DFT (PBEsol) predicts that randomly distributed substitutional Ta on Al sites in NiAl (Pm-3m, no. 221) (24% of Al sites or 11.8 defects per 100 total sites, initial magnetic moments parallel) has a g(E_F), electronic density of states per atom at the Fermi level of 0.56 states/(eV atom).

DFT (PBEsol) gives randomly distributed substitutional F on Cu sites in Cu (Fm-3m, no. 225) (5.8 defects per 100 lattice sites) (remark: many defects may have changed form on relaxing) a g(E_F), electronic density of states per atom at the Fermi level of 0.29 states/(eV atom).

DFT (PBEsol) gives randomly distributed substitutional W on Ir sites in Ir (Fm-3m, no. 225) (5.8 defects per 100 lattice sites) a g(E_F), electronic density of states per atom at the Fermi level of 0.86 states/(eV atom).

LDA on PBEsol geometries gives C atoms randomly occupying interstitial sites in CoSi₂ (Fm-3m, no. 225) (2.9 per 100 lattice sites, begun near sites of Co, with those atoms pushed between the sites instead) a g(E_F), electronic density of states per atom at the Fermi level of 0.25 states/(eV atom).

LDA on PBEsol geometries predicts that anti-site disordering in AuAl₂ (Fm-3m, no. 225) (chemical long-range order 0.00 on a scale from 0 for random to 1 for ordered) (remark: the lattice partly rebuilt itself on relaxing; a cell changed shape, which a film might not allow; not fully relaxed) has a g(E_F), electronic density of states per atom at the Fermi level of 0.31 states/(eV atom) and an E − E_perfect per atom of 0.290 eV atom⁻¹.

RPBE on rescaled r2SCAN geometries gives a suspended (0001)-oriented film, 0.71 nm in thickness, of WC (P-6m2, no. 187) (5 atomic layers, W-terminated on both sides, ordered N adlayer of 6.8 atoms/nm² on the top surface) a DOS(E_F) normalised by the number of atoms in the conductor of 0.351 states/(eV atom).

LDA on PBEsol geometries predicts that antisite disorder in ScAl (Pm-3m) (long-range order parameter 0.75, where 1 is ordered and 0 random, begun with parallel moments) (remark: relaxed without spin) has a g(E_F), electronic density of states per atom at the Fermi level of 0.79 states/(eV atom) and an E − E_perfect per atom of 0.098 eV atom⁻¹.

r2SCAN on PBEsol geometries predicts that Ni₃Si (amorphous) (melt-quenched, ferromagnetic initial moments) (remark: one sample is partly crystalline; this functional tends to overestimate metals' moments; a learned potential made the glass) has an electronic DOS N(ε_F) per atom of 0.68 states/(eV atom) and an energy above the Pm-3m crystal of 0.134 eV/atom.

RPBE on rescaled r2SCAN geometries predicts that a suspended 0.47 nm diameter [100]-oriented nanowire of Ru₂Al₃ (I4/mmm, no. 139) (4 atoms/cell, cell formula Al₂Ru₂) (remark: functionals differ widely on its moments) has a g(E_F), electronic density of states per atom at the Fermi level of 1.26 states/(eV atom).

r2SCAN on PBEsol geometries predicts that randomly distributed substitutional Si on Ca sites in CaSi (Cmcm, no. 63) (defect-to-lattice-site ratio 6.2:100, corresponding to 12% of the calcium positions) (remark: many defects may have changed form on relaxing) has a g(E_F), electronic density of states per atom at the Fermi level of 0.30 states/(eV atom).

PBEsol on rescaled r2SCAN geometries gives a suspended (110)-oriented film, 1.88 nm in thickness, of PtAl₂ (Fm-3m, no. 225) (thickness of 9 atomic planes) a g(E_F), electronic density of states per atom at the Fermi level of 0.421 states/(eV atom).

PBEsol on rescaled r2SCAN geometries gives a free-standing 0.79 nm diameter [0001] nanowire of Ti (P63/mmc) (13 atoms per repeat) (remark: partly reconstructed from the ideal cut; a lower magnetic state may have been missed) a g(E_F), electronic density of states per atom at the Fermi level of 1.06 states/(eV atom).